Calculated properties

Q: What does detailed balance with unit sticking on r2SCAN+rVV10//rev-vdW-DF2 give for CH3CHCH2 adsorbed on Al/Sc-terminated Al3Sc(111) (remark: the same calculation in rev-vdW-DF2 missed its lab check on binding energies)?
A: The desorption rate constant at 200 °C, log10(k/s⁻¹) is 7.4, the desorption rate constant at 300 °C, log10(k/s⁻¹) is 9.2 and the desorption rate constant at 400 °C, log10(k/s⁻¹) is 10.4.

Q: What does r2SCAN ΔSCF on r2SCAN+rVV10 geometries give for a C atom (in C4H11NSi; bonded to 3 H and Si) of the adsorbed product of the step O-SiMe2(NMe2)* + H → O-SiMe(NMe2)(CH2)* + H2 (earlier: SiMe2(NMe2)2 binds at O-H and loses NMe2 as HNMe2) on α-cristobalite SiO2(101) with 4.9 single silanols per nm² (coverage 0.61 per nm²) (remark: not checked against measurements; the product may have lower forms)?
A: The C 1s core-electron binding energy shift (ΔCEBE) from C with 3 H and one Si as bonded neighbors in an isolated Me2Si(NMe2)2 molecule is 0.38 eV, the initial-state C 1s binding-energy shift vs. C bound to 3 H and Si in gas-phase bis(dimethylamino)dimethylsilane is 0.92 eV and the final-state screening contribution to the C 1s core-level shift vs C bound to 3 H and one Si in gaseous bis(dimethylamino)dimethylsilane is -0.54 eV.

Q: What does r²SCAN give for a Ga atom (bonded to 4 O; 3.81 Å from the defect) at an O vacancy holding two H (charge +2; as one H on metal and a hydroxyl; the missing O was bonded to 3 In and 1 Zn; nearest metals In at 2.0 Å, In at 2.3 Å, In at 2.4 Å, Zn at 2.4 Å and Zn at 3.0 Å) in amorphous-phase InGaZnO$_{4}$ (remark: not checked against measurements; a learned potential made the glass; without the cell's charged background, about 0.2 eV higher per unit of positive charge; with the core hole its sign may differ)?
A: The initial-state contribution to the Ga 1s binding energy shift from the average over Ga atoms in the defect-free film is 0.31 eV and the initial-state Ga 1s core-level binding energy shift relative to the same atom in the defect-free structure is 0.23 eV.

Q: What does HSE06 on HSE06+D3(BJ) geometries give for a W atom (bonded to 5 Se at 2.49 to 2.54 Å and 1 W at 3.09 Å; 2.5 Å from the defect's centre; 3.1 Å into the monolayer WSe2 from the interface) at a Se vacancy (charge -1; spin moment 1 μB; 1.6 Å into the monolayer WSe2 from the interface) in a stack of a-HfO$_{2}$ on monolayer WSe$_{2}$ (remark: one small model of the interface)?
A: The tungsten partial atomic charge (IAO scheme, ground state) is 0.25 e.

Q: What does r²SCAN give for WSi2 [I4/mmm] (C11b structure, in shear on (001) along [100], other stresses relaxed)?
A: The strain perpendicular to the slip plane at a shear strain of 1.4% is 0.0 %, the strain perpendicular to the slip plane at a shear strain of 3.5% is 0.0 %, the strain perpendicular to the slip plane at a shear strain of 7% is 0.1 %, the strain perpendicular to the slip plane at a shear strain of 10.5% is 0.4 %, the strain perpendicular to the slip plane at a shear strain of 14% is 0.8 % and the strain perpendicular to the slip plane at a shear strain of 17.5% is 1.3 %.

Task: estimate the r²SCAN result for Os substituting for Rh at the (111) coherent twin boundary in metallic rhodium [Fm-3m, No. 225] (remark: this method missed its lab check).
Answer: change in fault energy per 1% of sites, estimated for a dilute random solid solution -3.9 mJ/m²

Q: What does rev-vdW-DF2 give for Ti(N(CH3)2)Cl adsorbed on N/Ti-terminated TiN(100)?
A: The Bader charge on the adsorbate (net) is -0.11 e, the adsorption-induced work function shift Δφ for a surface area of 1.07 nm² per adsorbate is 0.18 eV and the harmonic ν$_{max}$ of the adsorbate is 3013 cm^-1.

Q: What does rev-vdW-DF2 give for one Mo-for-Si substitution 1.9 Å deep in NbSi$_{2}$(10-12) with Si termination?
A: The vertical position of Mo above the clean surface's outermost atoms is -1.84 Å, the shift of Mo from its lattice site is 0.21 Å, the distance between Mo and the closest Nb atom is 2.52 Å, the distance between Mo and the closest Si atom is 2.58 Å, the Mo Bader charge is 0.00 e and the maximum host-atom displacement is 0.74 Å.

Task: estimate the ωB97M-V//ωB97X-D3(BJ) result for gaseous i-C3F7OCH3 (name: heptafluoroisopropyl methyl ether).
Answer: contribution of oxygen 2p atomic orbitals to the molecular orbital that loses an electron on vertical ionization 59 %, contribution of carbon 2p atomic orbitals to the molecular orbital that loses an electron on vertical ionization 13 %, contribution of hydrogen 1s atomic orbitals to the molecular orbital that loses an electron on vertical ionization 11 %, contribution of fluorine 2p atomic orbitals to the molecular orbital that loses an electron on vertical ionization 11 % and RMS radius of the orbital vacated by vertical ionization 1.6 Å

Task: estimate the r2SCAN-D4/SMD//B3LYP-D4 with no outer waters result for the complexation of aqueous Sn(OH)$_{4}$(H$_{2}$O)$_{2}$ by C$_{6}$H$_{8}$O$_{7}$ to form Sn(C$_{6}$H$_{6}$O$_{7}$)(OH)$_{2}$(H$_{2}$O)$_{2}$ plus 2 H$_{2}$O (ligand, in any protonation state: citrate) (remark: not checked against measurements, and ωB97M-V/SMD's mean absolute error on binding constants is 8.1 log units).
Answer: logarithm of the equilibrium constant (log_10 K) at 25 °C 8.4

Q: What does HSE06 on r2SCAN+rVV10 geometries give for Si-alloyed polar Pca2₁ HfO$_{2}$ with Si on 6.25% of cation sites (coherent with the (111) plane of the polar phase at -1% biaxial strain, in its own most stable orientation, one SQS supercell (Hf$_{30}$Si$_{2}$O$_{64}$)) (remark: not checked against measurements)?
A: The theoretical bandgap (counting any defect levels) is 6.01 eV.

Q: What does transition-state theory on rev-vdW-DF2//r2SCAN+rVV10 give for H2 adsorbed on a full inhibitor layer of aniline (bound by aniline → C6H6N* + ½ H2; 2.6 per nm²) on clean Mo(110) (1.54 nm² supercell, gas pressure 10 Pa) (remark: r2SCAN+rVV10 missed its lab check on layers' densities and losses)?
A: The log₁₀ of the equilibrium fractional surface coverage of the undissociated molecule at 250 °C, reactions excluded is -7.3.

Q: What does r²SCAN give for an In atom (bonded to 5 O; 3.50 Å from the defect) (the higher in coupling of 2 such) at interstitial H (charge -1; as H on metal; nearest metals Zn at 1.6 Å, Zn at 1.7 Å, In at 3.0 Å, Zn at 3.3 Å and In at 3.4 Å) in amorphous InZnO_x (In/Zn = 2/1) (remark: such values missed their lab check, which had only other elements; a learned potential made the glass; usually not the lowest form at this charge)?
A: The nuclear quadrupole interaction constant C_Q(¹¹⁵In) is 281 MHz and the quadrupolar asymmetry parameter η$_{Q}$ is 0.49.

Task: estimate the TASK on r2SCAN+rVV10 geometries result for S-site-doped 2H-WS$_{2}$ (P63/mmc) with an atomic ratio N/(S + N) of 2.08% (7.7×10²⁰ cm⁻³) (layered bulk crystal, periodic neutral dopants, pristine r2SCAN+rVV10 cell, no SOC) (remark: the same calculation in HSE06 missed its lab check).
Answer: m*$_{opt}$ along c (rigid-band model of the undoped host at the same hole density) 0.923 m_0 and optical effective mass perpendicular to the c axis of the undoped host in the rigid-band approximation at the same hole concentration 0.698 m_0

Task: estimate the LDA result for wurtzite AlN alloyed with Mg and Ti at 16.7% and 16.7% of the cation sites, respectively (zero stress, one Al$_{32}$Mg$_{8}$Ti$_{8}$N$_{48}$ special quasirandom structure (SQS)).
Answer: clamped static relative permittivity perpendicular to the c axis 9.75 and static dielectric constant parallel to c at constant strain, ε$_{∥}$^S 12.36

Q: What does LAK on r2SCAN geometries give for an In atom (bonded to 6 O; 2.80 Å from the defect) at interstitial H (charge +1; as a hydroxyl; nearest metals In at 2.5 Å, In at 2.6 Å, Ga at 2.6 Å, In at 2.6 Å and In at 2.7 Å) in amorphous In-Ga oxide (In:Ga = 2:1) (remark: such values missed their lab check, which had only other elements; a learned potential made the glass)?
A: The nuclear quadrupole interaction constant C_Q(¹¹⁵In) is 182 MHz.

Task: estimate the r2SCAN on r2SCAN+rVV10 geometries result for a C atom (in C8H21N2Si; bonded to 2 H, N and C; one of 4 alike) of reacted SiH2(NEt2)2 (split into C8H21N2Si (on Co and Si) and H (on Co)) on clean CoSi$_{2}$(111) with the surface stacking sequence Si/Co/Si (θ = 0.91 nm⁻²) (remark: other products may be lower).
Answer: ground-state Bader charge of C 0.26 e, Bader charge on core-ionised C, counting the hole's positive charge -0.78 e, extra electrons in the adsorbate's Bader volumes with the core hole relative to the ground state (overestimate of charge transfer) 0.50 and full span of initial-state C 1s XPS shifts within the set of like atoms (highest − lowest) 0.12 eV

Task: estimate the ωB97M-V//ωB97X-D3(BJ) result for gaseous MoO2Cl2(OMe2) (name: dichloro(dimethyl ether)dioxomolybdenum).
Answer: Mo 4d component of the MO hosting the attached electron after dissociation of the anion 60 %, Cl 3p component of the MO hosting the attached electron after dissociation of the anion 17 %, O 2p component of the MO hosting the attached electron after dissociation of the anion 17 %, contribution from outside the free atoms' occupied shells to the added electron's orbital in the fragmented anion 5 % and square root of the mean-square radius of the fragmented anion's excess-electron orbital 1.6 Å

Q: What does r2SCAN-D4//ωB97X-D3(BJ) (ωB97X-V for some structures) give for the gas-phase reaction Ru(C2H5)Cp(CO)2 + Si(OH)4 → Ru(OSi(OH)3)(C2H5)(CO)2 + CpH (second reactant: a molecular model of a silanol, in a model with no Si-H; surface modeled: silica) (remark: not checked against measurements; the new group bends back onto the metal, which a surface may not allow)?
A: The enthalpy of reaction at 298 K is 108.0 kJ mol⁻¹.

Q: What does LAK on r2SCAN geometries give for an O atom (bonded to 3 In and 1 Zn; 2.40 Å from the defect) at interstitial H (charge -1; as H on metal; nearest metals Zn at 1.6 Å, Zn at 1.7 Å, In at 2.7 Å, In at 3.4 Å and Ga at 3.6 Å) in amorphous 5:1:6 indium-gallium-zinc oxide (remark: such values missed their lab check; a learned potential made the glass; usually not the lowest form at this charge; includes a lasting rearrangement of the glass)?
A: The ¹⁷O NMR quadrupolar coupling parameter C_Q is 2.62 MHz.

Task: estimate the rev-vdW-DF2//r2SCAN+rVV10 result for SiH4 adsorbed on bare β-Si3N4(0001) (coverage 0.67 per nm², reacted: split into SiH3 (on N and Si) and H (on Si), 1 Si-H bond opened) (remark: not checked against measurements; the surface is metastable, as it has a lower form; other products may be lower).
Answer: ΔE$_{ads}$, reactive, from the gas phase (exothermic < 0) -3.66 eV

Task: estimate the r2SCAN on HSE06 geometries result for the point defect $\mathrm{v_{Si}}$ in hafnon (hafnium orthosilicate) (charge -3, spin 1/2, about Cs symmetry, nucleus: O with 2 Hf at 1.91 to 1.97 Å, 2.6 Å from the atom with the most spin) (remark: this charge is never the stable one).
Answer: nuclear quadrupole coupling constant of ¹⁷O 2.10 MHz and integrated spin magnetization in the atom's Voronoi volume 0.020 electrons

Task: estimate the harmonic transition-state theory on r2SCAN+rVV10//rev-vdW-DF2 result for the Ni(CH$_{2}$CHCH$_{2}$)$_{2}$* + H* → Ni(CH$_{2}$CHCH$_{2}$)* + CH$_{3}$CHCH$_{2}$* step on the (111) surface of NiSi with mixed Ni/Si termination (remark: the same calculation in rev-vdW-DF2 missed its lab check on barriers; a much lower path may exist).
Answer: log10 of the forward rate constant in site⁻¹ s⁻¹ at 200 °C and unit coverages -5.1, log10 of the forward rate constant in site⁻¹ s⁻¹ at 300 °C and unit coverages -1.9, log10 of the forward rate constant in site⁻¹ s⁻¹ at 400 °C and unit coverages 0.4 and log10 of the reverse reaction rate per site in s⁻¹ at unit coverages and 300 °C -10.6

Q: What does harmonic transition-state theory on RPBE//rev-vdW-DF2 give for CH* → C* + H* on the Si-terminated (110) surface of Mo$_{5}$Si$_{3}$?
A: The log10 k$_{fwd}$ (s⁻¹) at 200 °C is -2.8, the log10 k$_{fwd}$ (s⁻¹) at 300 °C is 0.0, the log10 k$_{fwd}$ (s⁻¹) at 400 °C is 1.9 and the log10 of the reverse reaction rate per site in s⁻¹ at unit coverages and 300 °C is 5.5.